Calculated properties

With a dielectric-dependent hybrid + spin-orbit coupling, we obtain for a PbTiO₃/CaGe₀.₅Sn₀.₅O₃ heterostructure, strained to NdGaO₃ (001) a valence band offset (first layer relative to the second layer) of 1.89 eV, a calculated bandgap of the first layer of 2.31 eV and a calculated bandgap of the second layer of 4.80 eV.

Calculations on PbTiO3/CaSnO3 on Ba0.5Pb0.5TiO3(001) with a dielectric-dependent hybrid + spin-orbit coupling yield a valence band offset (first layer relative to the second layer) of 1.83 eV, a calculated bandgap of the first layer of 2.42 eV and a calculated bandgap of the second layer of 4.94 eV.

With HSE06 + spin-orbit coupling, we obtain for an Al₀.₇₅In₀.₂₅As/MgS heterostructure, strained to GaAs (110) a valence band offset (first layer relative to the second layer) of 2.65 eV, a calculated bandgap of the first layer of 1.66 eV and a calculated bandgap of the second layer of 4.53 eV.

Calculations on a BaTi0.75Hf0.25O3/SrSnO3 heterostructure, strained to BaTi0.75Hf0.25O3 (001) with a dielectric-dependent hybrid + spin-orbit coupling yield a valence band offset (first layer relative to the second layer) of 0.735 eV, a calculated bandgap of the first layer of 3.42 eV and a calculated bandgap of the second layer of 4.32 eV.